ordered Ta0.25Nb0.75N in P-6m2, ε_[11-20] = -0.8%, uniaxial by GGA-PBE -> volume 11 Å³ per atom
SnGeSi2O8 in Immm by SevenNet-0 (machine-learned potential) -> volume 10 Å³ per atom